Computed values

1. Tl2Te5 (I4/m): PET-OMat-S (machine-learned potential) V/N 37 Å3/atom
2. W$_3$TiS$_5$Se$_3$ (P3m1): rev-vdW-DF2 V/N 19 Å3/atom
3. Sr$_2$TiNbO$_6$ (P4/mmm): optB88-vdW formation energy -3.5 eV/atom
4. In$_3$GaSe$_3$S (P3m1): PBE+D3(BJ) elastic stiffness constant C$_{13}$ 12.38 GPa, elastic stiffness constant C$_{33}$ 36.95 GPa, elastic stiffness constant C$_{44}$ 10.34 GPa
5. Sc$_2$Ge$_2$Se$_5$ (P$\bar{3}$m1): DFT (PBE) harmonic average of the effective mass of holes over crystal directions 0.748 m_0
6. BaHgF2Cl2 (R-3m): SevenNet-l3i5 (machine-learned potential) formation energy -1.9 eV/atom
7. Al$_2$PSb (R3m): DFT (PBEsol) V/N 25 Å3/atom
8. CsCl-type RbBr, +1.5% uniaxial strain along [110]: DFT (PBEsol) electron effective mass 0.31 m_0